First-principles data

monoclinic CdPbOCl2 (space group No. 12) was studied in DD-r²SCANH with spin-orbit coupling, where its excess of the least direct gap over the band gap by DD-r2SCANH equals 0.00 eV.

Within DD-r²SCANH, orthorhombic BePO2F3 (space group No. 24) is found to have an excess of the least direct gap over the band gap by DD-r2SCANH of 0.05 eV.

Within DD-r²SCANH with spin-orbit coupling, triclinic HgPb2Cl6 (space group No. 2) is found to have an excess of the least direct gap over the band gap by DD-r2SCANH of 0.32 eV.

monoclinic TlNa4I3Br2 (space group No. 12) was studied in DD-r²SCANH with spin-orbit coupling, where its excess of the least direct gap over the band gap by DD-r2SCANH equals 0.00 eV.

zavaritskite (BiOF) (space group P4/nmm) was studied in DD-r²SCANH with spin-orbit coupling, where its excess of the least direct gap over the band gap by DD-r2SCANH equals 0.00 eV.

Within DD-r²SCANH with spin-orbit coupling, monoclinic Lu4B2O9 (space group No. 11) is found to have an excess of the least direct gap over the band gap by DD-r2SCANH of 0.13 eV.

Within DD-r²SCANH with spin-orbit coupling, CsInBr3 (space group I4/m) is found to have an excess of the least direct gap over the band gap by DD-r2SCANH of 0.68 eV.

Within DD-r²SCANH with spin-orbit coupling, orthorhombic InI (space group No. 63) is found to have an excess of the least direct gap over the band gap by DD-r2SCANH of 0.08 eV.

Within DD-r²SCANH, monoclinic LiNa2PO4 (space group No. 7) is found to have an excess of the least direct gap over the band gap by DD-r2SCANH of 0.11 eV.

Within DD-r²SCANH with spin-orbit coupling, tetragonal OsLi2F5 (space group No. 97) is found to have an excess of the least direct gap over the band gap by DD-r2SCANH of 0.00 eV.

orthorhombic Lu3CsO5 (space group No. 62) was studied in DD-r²SCANH with spin-orbit coupling, where its excess of the least direct gap over the band gap by DD-r2SCANH equals 0.00 eV.

Within DD-r²SCANH with spin-orbit coupling, Al3SbSe4 (space group P21/m) is found to have an excess of the least direct gap over the band gap by DD-r2SCANH of 0.59 eV.

orthorhombic TiRb2TeS2 (space group No. 63) was studied in DD-r²SCANH with spin-orbit coupling, where its excess of the least direct gap over the band gap by DD-r2SCANH equals 0.00 eV.

tetragonal Ca2K3H7 (space group No. 139) was studied in DD-r²SCANH, where its excess of the least direct gap over the band gap by DD-r2SCANH equals 0.07 eV.

HgCrO4 (space group Cmcm) was studied in DD-r²SCANH with spin-orbit coupling, where its excess of the least direct gap over the band gap by DD-r2SCANH equals 0.00 eV.

hexagonal BeNaP (space group No. 187) was studied in DD-r²SCANH, where its excess of the least direct gap over the band gap by DD-r2SCANH equals 1.09 eV.